## amorphous ternary oxide containing indium and gallium in a mole ratio of 2 to 1, In atom (bonded to 6 O; 3.55 Å from the defect) at an O vacancy (charge 0; the missing O was bonded to 2 In and 1 Ga; nearest metals In at 1.5 Å, In at 1.8 Å, Ga at 1.9 Å, Ga at 3.5 Å and In at 3.6 Å)
HSE06 on r2SCAN geometries results
remark: such values missed their lab check, which had only other elements; a learned potential made the glass
QCC C_Q for In-115: -199 MHz

## a-InGaZnO4 (cooling rate 270 K/ps), In atom (bonded to 4 O; 3.71 Å from the defect) at an O vacancy (charge +2; the missing O was bonded to 1 In, 2 Ga and 1 Zn; nearest metals Ga at 2.1 Å, In at 2.2 Å, Ga at 2.3 Å, Zn at 2.4 Å and Ga at 3.6 Å)
HSE06 on r2SCAN geometries results
remark: such values missed their lab check, which had only other elements; a learned potential made the glass
QCC C_Q for In-115: 228 MHz

## amorphous phase of In-Ga-Zn-O with 2:1:2 cation stoichiometry, In atom (bonded to 6 O at 2.11 to 2.38 Å), pristine, quenched model 2
LAK on r2SCAN geometries results
remark: such values missed their lab check, which had only other elements; a learned potential made the glass
QCC C_Q for In-115: 144 MHz

## amorphous phase of In-Ga-Zn-O with 10:1:1 cation stoichiometry, In atom (bonded to 6 O; to 5 O without the defect; 3.64 Å from the defect) at an O vacancy holding two H (charge 0; as two H on metals; the missing O was bonded to 3 In and 1 Zn; nearest metals In at 2.1 Å, In at 2.2 Å, Zn at 2.3 Å, In at 3.1 Å and In at 3.2 Å)
HSE06 on r2SCAN geometries results
remark: such values missed their lab check, which had only other elements; a learned potential made the glass
QCC C_Q for In-115: 263 MHz

## amorphous ternary oxide containing indium and gallium in a mole ratio of 1 to 2, In atom (with a share of the trapped electrons; neighbours O at 2.11, 2.17, 2.19, 2.24 and 2.27 Å; nearest metal In at 2.75 Å; 6.0 Å from the defect) at an O vacancy holding one H (charge -1; as H on metal; the missing O was bonded to 4 Ga; nearest metals Ga at 1.7 Å, Ga at 2.0 Å, Ga at 2.2 Å, Ga at 2.2 Å and Ga at 3.3 Å)
r2SCAN results
remark: such values missed their lab check, which had only other elements; a learned potential made the glass; it may ionize in a larger cell; metals trap two of the electrons, and in HSE06 such forms are almost never as stable as charge +1
QCC C_Q for In-115: 175 MHz
quadrupolar asymmetry parameter ηQ: 0.20

## amorphous phase of In-Ga-Zn-O with 4:2:3 cation stoichiometry, In atom (bonded to 5 O; to 6 O without the defect; 2.47 Å from the defect) at an O vacancy (charge +2; the missing O was bonded to 2 In, 1 Ga and 1 Zn; nearest metals Ga at 2.0 Å, In at 2.1 Å, In at 2.5 Å, Zn at 2.6 Å and Zn at 3.2 Å)
LAK on r2SCAN geometries results
remark: such values missed their lab check, which had only other elements; a learned potential made the glass
QCC C_Q for In-115: -134 MHz

## amorphous phase of In-Ga-Zn-O with 3:1:1 cation stoichiometry, In atom (bonded to 6 O at 2.14 to 2.50 Å), pristine, quenched model 1
r2SCAN results
remark: such values missed their lab check, which had only other elements; a learned potential made the glass; the sign means little, as η is near 1
QCC C_Q for In-115: 200 MHz
quadrupolar asymmetry parameter ηQ: 0.95

## amorphous phase of In-Ga-Zn-O with 1:2:1 cation stoichiometry, In atom (bonded to 6 O at 2.10 to 2.21 Å), pristine, quenched model 2
r2SCAN with semicore states results
remark: such values missed their lab check, which had only other elements; a learned potential made the glass; the sign means little, as η is near 1
QCC C_Q for In-115: 79 MHz

## amorphous In-Ga-Zn oxide (In:Ga:Zn = 2:2:1), In atom (bonded to 6 O; 2.86 Å from the defect) at interstitial H (charge -1; as a hydroxyl; nearest metals Ga at 2.4 Å, In at 2.6 Å, In at 2.6 Å, In at 2.6 Å and In at 2.9 Å)
r2SCAN results
remark: such values missed their lab check, which had only other elements; a learned potential made the glass; it may ionize in a larger cell; metals trap two of the electrons, and in HSE06 such forms are almost never as stable as charge +1; the sign means little, as η is near 1
QCC C_Q for In-115: -129 MHz
quadrupolar asymmetry parameter ηQ: 0.92

## amorphous phase of In-Ga-Zn-O with 2:1:1 cation stoichiometry, In atom (bonded to 6 O; 2.78 Å from the defect) at interstitial H (charge -1; as a hydroxyl; nearest metals In at 2.8 Å, In at 2.8 Å, In at 2.9 Å, In at 3.0 Å and In at 3.1 Å)
r2SCAN results
remark: such values missed their lab check, which had only other elements; a learned potential made the glass; it may ionize in a larger cell; metals trap two of the electrons, and in HSE06 such forms are almost never as stable as charge +1; includes a lasting rearrangement of the glass
QCC C_Q for In-115: -303 MHz
quadrupolar asymmetry parameter ηQ: 0.61

## amorphous ternary oxide containing indium and gallium in a mole ratio of 3 to 1, In atom (bonded to 6 O at 2.14 to 2.28 Å), pristine, quenched model 3
HSE06 on r2SCAN geometries results
remark: such values missed their lab check, which had only other elements; a learned potential made the glass
QCC C_Q for In-115: 214 MHz

## amorphous ternary oxide containing indium and zinc in a mole ratio of 2 to 1, In atom (bonded to 5 O; to 6 O without the defect; 2.63 Å from the defect) at an O vacancy (charge +2; the missing O was bonded to 3 In; nearest metals In at 2.1 Å, In at 2.6 Å, In at 3.4 Å, In at 3.5 Å and In at 3.5 Å)
HSE06 on r2SCAN geometries results
remark: such values missed their lab check, which had only other elements; a learned potential made the glass
QCC C_Q for In-115: 207 MHz

## a-In2O3, In atom (bonded to 6 O at 2.13 to 2.29 Å) (the higher in coupling of 2 such), pristine, quenched model 4
r2SCAN with semicore states results
remark: such values missed their lab check, which had only other elements; a learned potential made the glass
QCC C_Q for In-115: 213 MHz

## amorphous phase of In-Ga-Zn-O with 3:1:2 cation stoichiometry, In atom (bonded to 5 O; 3.87 Å from the defect) at an O vacancy (charge 0; the missing O was bonded to 3 In; nearest metals In at 1.8 Å, In at 1.8 Å, In at 2.1 Å, Ga at 3.6 Å and Zn at 3.7 Å)
LAK on r2SCAN geometries results
remark: such values missed their lab check, which had only other elements; a learned potential made the glass
QCC C_Q for In-115: 240 MHz

## amorphous ternary oxide containing indium and zinc in a mole ratio of 1 to 3, In atom (bonded to 5 O at 2.04 to 2.46 Å), pristine, quenched model 2
r2SCAN with semicore states results
remark: such values missed their lab check, which had only other elements; a learned potential made the glass
QCC C_Q for In-115: -228 MHz

## amorphous phase of In-Ga-Zn-O with 1:3:6 cation stoichiometry, In atom (with a share of the trapped electrons; neighbours O at 2.13, 2.14, 2.17 and 2.52 Å; nearest metal Ga at 2.73 Å; 2.66 Å from the defect) at interstitial H (charge -1; as a hydroxyl; nearest metals Ga at 2.4 Å, Zn at 2.6 Å, In at 2.7 Å, In at 2.7 Å and Zn at 3.0 Å)
LAK on r2SCAN geometries results
remark: such values missed their lab check, which had only other elements; a learned potential made the glass; metals trap two of the electrons, and in HSE06 such forms are almost never as stable as charge +1
QCC C_Q for In-115: 331 MHz
quadrupolar asymmetry parameter ηQ: 0.38

## amorphous ternary oxide containing indium and zinc in a mole ratio of 5 to 1, In atom (bonded to 6 O at 2.09 to 2.27 Å), pristine, quenched model 2
LAK on r2SCAN geometries results
remark: such values missed their lab check, which had only other elements; a learned potential made the glass
QCC C_Q for In-115: -151 MHz

## amorphous phase of In-Ga-Zn-O with 5:1:6 cation stoichiometry, In atom (bonded to 5 O; 3.53 Å from the defect) at an O vacancy holding one H (charge -1; as H on metal; the missing O was bonded to 2 In and 2 Zn; nearest metals Zn at 1.8 Å, In at 2.0 Å, Zn at 2.3 Å, In at 2.7 Å and In at 3.7 Å)
HSE06 on r2SCAN geometries results
remark: such values missed their lab check, which had only other elements; a learned potential made the glass; it may ionize in a larger cell; metals trap two of the electrons, and in HSE06 such forms are almost never as stable as charge +1
QCC C_Q for In-115: 233 MHz

## amorphous phase of In-Ga-Zn-O with 3:2:1 cation stoichiometry, In atom (neighbours O at 2.11, 2.15, 2.17, 2.23 and 2.25 Å; H at 1.93 Å; nearest metal In at 3.09 Å; 1.93 Å from the defect) at an O vacancy holding one H (charge +1; as H on metal; the missing O was bonded to 2 In and 2 Ga; nearest metals Ga at 2.1 Å, In at 2.2 Å, In at 2.2 Å, Ga at 2.4 Å and In at 3.5 Å)
HSE06 on r2SCAN geometries results
remark: such values missed their lab check, which had only other elements; a learned potential made the glass
QCC C_Q for In-115: 83 MHz
quadrupolar asymmetry parameter ηQ: 0.85

## amorphous ternary oxide containing indium and zinc in a mole ratio of 1 to 2, In atom (bonded to 4 O and 1 H; to 5 O without the defect; 2.25 Å from the defect) at interstitial H (charge -1; as H on metal; nearest metals Zn at 1.6 Å, In at 2.3 Å, In at 2.5 Å, Zn at 2.8 Å and In at 3.1 Å)
r2SCAN results
remark: such values missed their lab check, which had only other elements; a learned potential made the glass; the structure isn't a minimum in HSE06; usually not the lowest form at this charge; includes a lasting rearrangement of the glass; the sign means little, as η is near 1
QCC C_Q for In-115: -257 MHz
quadrupolar asymmetry parameter ηQ: 0.94

## amorphous ternary oxide containing indium and zinc in a mole ratio of 1 to 5, In atom (bonded to 5 O; 2.68 Å from the defect) at interstitial H (charge -1; as H on metal; nearest metals Zn at 1.7 Å, Zn at 1.7 Å, In at 2.7 Å, In at 3.0 Å and Zn at 3.0 Å)
r2SCAN results
remark: such values missed their lab check, which had only other elements; a learned potential made the glass; usually not the lowest form at this charge
QCC C_Q for In-115: 293 MHz
quadrupolar asymmetry parameter ηQ: 0.35

## amorphous phase of In-Ga-Zn-O with 5:1:3 cation stoichiometry, In atom (bonded to 6 O at 2.09 to 2.30 Å), pristine, quenched model 3
HSE06 on r2SCAN geometries results
remark: such values missed their lab check, which had only other elements; a learned potential made the glass
QCC C_Q for In-115: -206 MHz

## amorphous phase of In-Ga-Zn-O with 1:1:4 cation stoichiometry, In atom (neighbours O at 2.13, 2.19, 2.21 and 2.33 Å; H at 1.80 Å; nearest metal Zn at 3.07 Å; 1.8 Å from the defect) at interstitial H (charge -1; as H on metal; nearest metals In at 1.8 Å, In at 2.0 Å, Zn at 3.0 Å, Zn at 3.0 Å and Zn at 3.2 Å)
r2SCAN results
remark: such values missed their lab check, which had only other elements; a learned potential made the glass; usually not the lowest form at this charge; includes a lasting rearrangement of the glass
QCC C_Q for In-115: 370 MHz
quadrupolar asymmetry parameter ηQ: 0.75

## amorphous ternary oxide containing indium and zinc in a mole ratio of 1 to 1, In atom (bonded to 6 O; 2.61 Å from the defect) at interstitial H (charge +1; as a hydroxyl; nearest metals Zn at 2.5 Å, In at 2.6 Å, In at 2.6 Å, Zn at 2.6 Å and Zn at 2.9 Å)
HSE06 on r2SCAN geometries results
remark: such values missed their lab check, which had only other elements; a learned potential made the glass; includes a lasting rearrangement of the glass
QCC C_Q for In-115: -191 MHz